Calculated properties

Crystal  Symmetry  Theory  G [GPa]  Elastic modulus [GPa]  Poisson's ratio (μ)  Density ρ [g/cm3]  Bulk modulus of elasticity [GPa]  Universal anisotropy
Ba3Ag2Si2  No. 12  r2SCAN meta-GGA  14.6  38.2  0.30  5.15  31.2  0.35
PtSe  No. 84  r2SCAN meta-GGA  40.2  109  0.36  11.5  132  0.56